Calculations on a (0001) slab of hexagonal ScMn₆Ge₆ [P6/mmm] (outermost layer a half-occupied layer of Ge, subsurface Ge) with r2SCAN meta-GGA yield an outer atoms move out from slab middle (Ge) of 0.07 Å.

Calculations on a (100) slab of G-phase Ti₆Co₇Al₁₆ (outermost layer a half-occupied layer of Co, subsurface Ti) with r2SCAN meta-GGA yield an outer atoms move out from slab middle (Co) of -0.41 Å.

Calculations on a (101̄0) slab of hexagonal La₃NiInS₇ [P6₃] (outermost layer a half-occupied layer of Ni, subsurface S) with r2SCAN meta-GGA yield an outer atoms move out from slab middle (Ni) of -0.65 Å.

Calculations on a (201) slab of tetragonal YGa₆ [P4/nbm] (outermost layer Ga, subsurface Ga and YGa₂) with r2SCAN meta-GGA yield an outer atoms move out from slab middle (Ga) of -0.24 Å.

With r2SCAN meta-GGA, we obtain for a (001) slab of tetragonal BaCu₂As₂ [I4/mmm] (outermost layer a half-occupied layer of Ba, subsurface As) an outer atoms move out from slab middle (Ba) of -0.46 Å.

Calculations on the (001) surface of Ba4Sn2O [P21/m] (ending in Ba over Ba and SnO) with r2SCAN meta-GGA yield an outer atoms move out from slab middle (Ba) of -0.14 Å.

With r2SCAN+rVV10, we obtain for a (102) slab of tetragonal CdBeTe₂ [I4̄2d] (outermost layer Te, subsurface Cd₂Be₂Te₂) an outer atoms move out from slab middle (Te) of 0.18 Å.

With r2SCAN meta-GGA, we obtain for the (010) surface of Sc2CrB6 [Pbam] (ending in half a plane of B over half a plane of B and B) an outer atoms move out from slab middle (B) of -0.27 Å.